Simulation summary

PdC6N2H18Cl2 [C2/m] was studied in r²SCAN+rVV10, where its mean N Bader volume equals 11.3 Å³, its mean H Bader volume equals 6.3 Å³, its mean Pd Bader volume equals 18.1 Å³, its mean C Bader volume equals 8.7 Å³ and its mean Cl Bader volume equals 31.0 Å³.